First-principles data

N2O on acac-precovered Rh(111) (1.9 acac/nm²), 1.57 nm² cell, acac: acetylacetonate
functional: rev-vdW-DF2
remark: this method missed its lab check on clean surfaces; the clean surface's cell may differ in width
adsorption energy relative to that on the clean surface (positive = destabilized): -0.04 eV